Q: What does r2SCAN+rVV10 give for a single CuInP2S6-type layer of CuSbP2Se6 (uniform polarization reversal at fixed lattice, starting with the dipole pointing up, s is the path length over all atoms) (remark: not checked against measurements)?
A: The electrostatic potential step at s = 0.28 Å (vacuum above minus below) is 0.28 V, the electrostatic potential step at s = 0.63 Å (vacuum above minus below) is 0.24 V, the electrostatic potential step at s = 1.06 Å (vacuum above minus below) is 0.16 V, the electrostatic potential step at s = 1.36 Å (vacuum above minus below) is 0.10 V, the electrostatic potential step at s = 1.83 Å (vacuum above minus below) is 0.06 V and the electrostatic potential step at s = 2.21 Å (vacuum above minus below) is 0.00 V.